First-principles data

BEEF-vdW predicts that Mn2InB2 (space group Cmmm) has a formation enthalpy of -0.15 eV/atom.

HSE06+D3(BJ) predicts that monoclinic BiS₄Sb₃Te₂ (space group Cm) has a formation enthalpy of -0.31 eV/atom.

hybrid DFT (HSE06) gives beta-As₂Co₂O₇ (space group C2/m) a formation enthalpy of -1.42 eV/atom.

hybrid DFT (HSE06) gives tetragonal Al₂Te₄Zn (space group P4̄2m) (remark: doubtful: it includes the strain energy of another functional's geometry) a formation enthalpy of -0.59 eV/atom.